Simulation summary

DFT-PBEsol predicts that Zn-for-Al substitution at the (211) twin boundary in θ-CuAl2 (1.36 solute atoms per nm²) (remark: not checked against measurements; may include another fault beside the boundary) has a minimum E_seg with respect to an equivalent bulk CuAl2 site (negative if bound) of -0.22 eV.